Simulation summary

Formula  Symmetry  Case  observed  Functional  Remark  Result
Cs2LiAs7  P21  -  -  r2SCAN+rVV10  -  mean atomic volume 31.4 Å3/atom
WSBr  F-43m  -  -  r2SCAN+rVV10  -  mean atomic volume 20.5 Å3/atom
thortveitite-type Mg2As2O7  -  -  -  DFT-PBE  -  total magnetic moment per atom 0.00 μB/atom
LiMnP  P4222  -  -  DFT-r2SCAN  -  largest atomic magnetic moment 3.97 μB; μ_0M_s 0.00 T; energy gain of the FM state over the most stable alternative spin configuration -460 meV per magnetic atom
tetragonal K2VO(P2O7)  P4bm  -  -  DFT-r2SCAN  the magnetic order is undecided  total magnetic moment per atom 0.00 μB/atom
cubic Li2PtAl  F-43m  -  -  DFT-PBE  -  total magnetic moment per atom 0.00 μB/atom
monoclinic RaAg2HgSb2  P2_1/m  element: Sb  -  r2SCAN+rVV10  -  V_zz(Sb) -38.70 10²¹ V/m²; asymmetry parameter of the electric field gradient at the antimony site 0.31; C_Q(¹²¹Sb) 508.1 MHz; highest zero-field quadrupole resonance frequency of antimony-121 149.6 MHz
monoclinic Li8MgGe  C2/c  NSP calculation  -  DFT-PBE  -  mean atomic volume 17.9 Å3/atom
monoclinic Cu2P2O7  C2/m  -  Cu2P2O7 (C2/c): density 4.15 g/cm³  DFT-r2SCAN  -  density 3.05 g cm⁻³; atomization energy per atom 4.88 eV per atom
orthorhombic ZrIBr  Pmma  -  -  r2SCAN+D4  -  mean atomic volume 28.6 Å3/atom
tetragonal TiVNi2Sb2  I-42d  -  -  DFT-r2SCAN  the magnetic order is undecided  largest atomic magnetic moment 2.28 μB; μ_0M_s 0.00 T; abs((N_↑ − N_↓)/(N_↑ + N_↓)) at E_F 0.0 %; energy gain of the FM state over the most stable alternative spin configuration -2 meV per magnetic atom
AuSiP  R3m  -  -  DFT-r2SCAN  -  total magnetic moment per atom 0.00 μB/atom
triclinic Cs2ThI3Cl3  P1  -  -  DFT-r2SCAN  -  total magnetic moment per atom 0.00 μB/atom
rhombohedral Li4CaAs2  R-3m  -  -  DFT-r2SCAN  -  density 2.88 g cm⁻³; ΔE vs. competing phases 6 meV atom⁻¹; atomization energy per atom 3.01 eV per atom
monoclinic Li7N2F  Cm  -  -  DFT-r2SCAN  -  mean atomic volume 11.0 Å3/atom
tetragonal TlGaSe2  I4/mcm  -  -  HSEsol  -  total magnetic moment per atom 0.00 μB/atom